DFT results

Calculations on wet-chemical Si-H bond oxidation by aqueous H₂O₂ in a Si(GeH₃)₂(OH)-H cluster representing SiGe (reactants plus 3 explicit H2O, etchant conc. 1 M, multistep oxidative route) with ωB97M-V/SMD//B3LYP-D4 (remark: this method missed its lab check; the change with temperature is unreliable) yield a Gibbs free energy barrier at 80 °C (largest rise from the reactants or any preceding minimum) of 128.5 kJ mol⁻¹ and a log10 of the Eyring rate constant per bond (s⁻¹) at 80 °C and 1 M etchant of -6.1.

Calculations on the aqueous cleavage of the Si-Cl bond of Si(SiH3)3-Cl (a cluster model of silicon after a halogen's etch) by F⁻ (no further explicit waters, etchant at 1 mol/L, direct path with no adduct) with ωB97M-V/SMD//B3LYP-D4 (remark: this method missed its lab check; the change with temperature is unreliable; rough, as its top isn't a saddle; with so few waters the separated reactants lie too high, so the etchant seems too reactive) yield a Gibbs free energy barrier at 80 °C (largest rise from the reactants or any preceding minimum) of 24.1 kJ mol⁻¹ and a log10 of the Eyring rate constant per bond (s⁻¹) at 80 °C and 1 M etchant of 9.3.

Calculations on the cleavage of the Ge–Si bond by aqueous F⁻ in the Ge(SiH₃)₃-SiH₃ cluster model of SiGe (extra explicit H2O: 3, etchant: 1 mol/L, pathway: direct, no adduct) with ωB97M-V/SMD//B3LYP-D4 (remark: this method missed its lab check; the change with temperature is unreliable; ωB97M-V's barriers for Ge and SiGe are far above those from measured etch rates) yield a Gibbs free energy barrier at 80 °C (largest rise from the reactants or any preceding minimum) of 192.4 kJ mol⁻¹ and a log10 of the Eyring rate constant per bond (s⁻¹) at 80 °C and 1 M etchant of -15.6.

With ωB97M-V/SMD//B3LYP-D4, we obtain for the aqueous cleavage of the Si-N bond of Si(NH2)3-NHSiF3 (a cluster model of silicon nitride) by water (3 further explicit waters, in pure water, associative path) (remark: this method missed its lab check; the change with temperature is unreliable; probably overstates the barrier, as another protonated group would leave first; ωB97M-V's Si-N barriers are far below those from measured etch rates) an activation free energy at 80 °C (largest rise from the reactants or any earlier minimum, on or off the pathway) of 92.4 kJ mol⁻¹, a decadic logarithm of the Eyring–Polanyi rate per bond in s⁻¹ at 80 °C in neat water of -0.8, an activation free energy at 160 °C (largest rise from the reactants or any earlier minimum, on or off the pathway) of 105.4 kJ mol⁻¹ and a decadic logarithm of the Eyring–Polanyi rate per bond in s⁻¹ at 160 °C in neat water of 0.2.

With ωB97M-V/SMD//B3LYP-D4, we obtain for the aqueous cleavage of the Si-N bond of Si(NH2)(OH)2-NH2 (a cluster model of silicon nitride) by HF2⁻ (3 further explicit waters, etchant at 1 mol/L, associative path) (remark: this method missed its lab check; the change with temperature is unreliable; ωB97M-V's Si-N barriers are far below those from measured etch rates) a Gibbs free energy barrier at 80 °C (largest rise from the reactants or any preceding minimum) of 49.1 kJ mol⁻¹ and a log10 of the Eyring rate constant per bond (s⁻¹) at 80 °C and 1 M etchant of 5.6.

With ωB97M-V/SMD//B3LYP-D4, we obtain for the aqueous cleavage of the Al-O bond of Al(OH)2(H2O)-OSi(OH)3 (a cluster model of a silicate of Al) by water (helped by NH3) (3 additional explicit water molecules, 1 M etchant, hydrolysis) (remark: this method missed its lab check; the change with temperature is unreliable; the metal has fewer neighbors than in many solids, so may react far more easily than its film; the metal may hold too few waters; ωB97M-V's barriers on metals are below measured ones; forms with a further bridge, which can be much lower, were left out) a Gibbs free energy barrier at 80 °C (largest rise from the reactants or any preceding minimum) of 83.6 kJ mol⁻¹ and a log10 of the Eyring rate constant per bond (s⁻¹) at 80 °C and 1 M etchant of 0.5.

Calculations on the aqueous cleavage of the Si-N bond of Si(CH3)2(NH2)-NHSiH3 (a cluster model of SiCN) by HF (3 further explicit waters, etchant at 1 mol/L, associative path) with ωB97M-V/SMD//B3LYP-D4 (remark: this method missed its lab check; the change with temperature is unreliable; probably overstates the barrier, as another protonated group would leave first; ωB97M-V's Si-N barriers are far below those from measured etch rates) yield a Gibbs free energy barrier at 80 °C (largest rise from the reactants or any preceding minimum) of 58.9 kJ mol⁻¹ and a log10 of the Eyring rate constant per bond (s⁻¹) at 80 °C and 1 M etchant of 4.2.

Calculations on NH₃-assisted hydrolysis of the Si–C bond in SiF₃-CH₃ (a low-k organosilicate cluster model) in aqueous solution (1 M etchant, 3 more waters treated explicitly, associative channel) with ωB97M-V/SMD//B3LYP-D4 (remark: this method missed its lab check; the change with temperature is unreliable) yield a Gibbs free energy barrier at 80 °C (largest rise from the reactants or any preceding minimum) of 144.8 kJ mol⁻¹ and a log10 of the Eyring rate constant per bond (s⁻¹) at 80 °C and 1 M etchant of -8.5.